ZnPt3O7 in #148 / r²SCAN / bulk modulus B_0: 108 GPa
In5As3Se3 in #25 / r2SCAN+rVV10 / bulk modulus B_0: 39 GPa